Ta2HfC3 (space group #164) was studied in DFT (PBEsol), where its lowest Γ-point phonon frequency excluding acoustic modes (imaginary reported as negative) equals 83.42 cm-1.
Y3CuAl5 (space group P-62m) was studied in DFT (PBEsol), where its lowest Γ-point phonon frequency excluding acoustic modes (imaginary reported as negative) equals 121.5 cm-1, its e-ph resistivity at 300 K (I ∥ ab) equals 35.04 μΩ·cm, its 300 K lattice-scattering resistivity along c equals 45.99 μΩ·cm, its electron-phonon coupling constant λ equals 0.389 and its electronic mean free path at T = 300 K equals 5.821 nm.
Within r2SCAN meta-GGA, NaBrF2 (space group #194) is found to have a lowest Γ-point phonon frequency excluding acoustic modes (imaginary reported as negative) of -42.86 cm-1, an average high-frequency dielectric constant of 2.362 and a n_avg (long-wavelength limit, mean over directions) of 1.537.
Within MACE-MPA-0 (machine-learned potential), IrLaSiP (space group #129) is found to have a lowest Γ-point phonon frequency excluding acoustic modes (imaginary reported as negative) of 68.07 cm-1.
Within DFT (PBEsol), Hg2Mg2Se3Te (space group #156) (+1% biaxial strain in the (0001) plane) is found to have a lowest Γ-point phonon frequency excluding acoustic modes (imaginary reported as negative) of 20.07 cm-1.
Within DFT (PBEsol), InNaSe2 (space group #122) (on the lattice of NaGaSe2) is found to have a lowest Γ-point phonon frequency excluding acoustic modes (imaginary reported as negative) of 30.26 cm-1, an average high-frequency dielectric constant of 5.748 and a n_avg (long-wavelength limit, mean over directions) of 2.397.
FeCaBa (space group #11) was studied in PET-OMat-S (machine-learned potential), where its lowest Γ-point phonon frequency excluding acoustic modes (imaginary reported as negative) equals 49.54 cm-1.
Within r2SCAN meta-GGA, hexagonal CdSe (-1% biaxial strain in the (10-10) plane) is found to have a lowest Γ-point phonon frequency excluding acoustic modes (imaginary reported as negative) of 32.57 cm-1.
Within DFT (PBEsol), In2BP3 (space group #119) is found to have a lowest Γ-point phonon frequency excluding acoustic modes (imaginary reported as negative) of 51.81 cm-1, a directionally averaged lattice thermal conductivity κL at 300 K of 11.40 W/m·K, a κL (⊥ c, 300 K) of 13.19 W/m·K and a κl,avg (300 K, no isotope scattering) of 11.45 W/m·K.
Al2Ag2Mg (space group #12) was studied in EAM (force field) (remark: doubtful: it relaxed to a cell whose proportions differ from the given one's by over 8%), where its lowest Γ-point phonon frequency excluding acoustic modes (imaginary reported as negative) equals 24.27 cm-1.
Within optB88-vdW, TaGeAs (space group #107) is found to have a lowest Γ-point phonon frequency excluding acoustic modes (imaginary reported as negative) of 140.8 cm-1.
Within HISS, hexagonal FeGe (space group #191) is found to have a lowest Γ-point phonon frequency excluding acoustic modes (imaginary reported as negative) of 91.78 cm-1.
Ti6O (space group #162) (-1% biaxial strain in the (11-20) plane) was studied in r2SCAN meta-GGA, where its lowest Γ-point phonon frequency excluding acoustic modes (imaginary reported as negative) equals 155.5 cm-1.
Within DFT-LDA, Si4GeSn3 (space group #35) is found to have a lowest Γ-point phonon frequency excluding acoustic modes (imaginary reported as negative) of 59.86 cm-1.
Ag2CuSn (space group P4/mmm) was studied in PET-OMat-S (machine-learned potential), where its lowest Γ-point phonon frequency excluding acoustic modes (imaginary reported as negative) equals 55.79 cm-1.
In2O3 (space group #60) (-3% biaxial strain in the (010) plane) was studied in DFT (PBEsol), where its lowest Γ-point phonon frequency excluding acoustic modes (imaginary reported as negative) equals 94.60 cm-1.
Within PET-OMat-S (machine-learned potential), Ti2MgO4 (space group #227) (+2% biaxial strain in the (110) plane) is found to have a lowest Γ-point phonon frequency excluding acoustic modes (imaginary reported as negative) of 146.3 cm-1.
Within MACE-MPA-0 (machine-learned potential), scheelite VErO4 is found to have a lowest Γ-point phonon frequency excluding acoustic modes (imaginary reported as negative) of 102.1 cm-1.
Sr2Sb2O7 weberite was studied in MACE-MPA-0 (machine-learned potential), where its lowest Γ-point phonon frequency excluding acoustic modes (imaginary reported as negative) equals 49.13 cm-1.
Within rVV10, In2SnTe4 (space group #166) is found to have a lowest Γ-point phonon frequency excluding acoustic modes (imaginary reported as negative) of -28.47 cm-1.
Within DFT (PBEsol), SnP3 (space group Pmm2) (on the lattice of SnAs3) is found to have a lowest Γ-point phonon frequency excluding acoustic modes (imaginary reported as negative) of -264.2 cm-1.
In6P4SbAs (space group Cm) (+3% biaxial strain in the (010) plane, other dimensions held) was studied in SevenNet-0 (machine-learned potential), where its lowest Γ-point phonon frequency excluding acoustic modes (imaginary reported as negative) equals 40.38 cm-1.
LiTaN2 (space group I-42d) (on the lattice of LiVN2) was studied in r2SCAN meta-GGA, where its lowest Γ-point phonon frequency excluding acoustic modes (imaginary reported as negative) equals 190.9 cm-1, its average high-frequency dielectric constant equals 6.122, its n_avg (long-wavelength limit, mean over directions) equals 2.474 and its linear birefringence (e-ray index minus o-ray index) equals 0.153.
NaYRuH6 (space group F-43m) (-2.4% biaxial strain in the (111) plane) was studied in DFT (PBEsol), where its lowest Γ-point phonon frequency excluding acoustic modes (imaginary reported as negative) equals 173.5 cm-1, its average high-frequency dielectric constant equals 5.624, its n_avg (long-wavelength limit, mean over directions) equals 2.372 and its linear birefringence (e-ray index minus o-ray index) equals -0.009.